DFT results

r2SCAN with semicore states gives an O atom (bonded to 2 In and 1 Zn at 1.99 to 2.09 Å) in melt-quenched amorphous InGaZnO4 (quench rate 270 K/ps) (no defects, quench #7) (remark: such values missed their lab check; a learned potential made the glass) a NQCC C_Q for ¹⁷O of 6.04 MHz.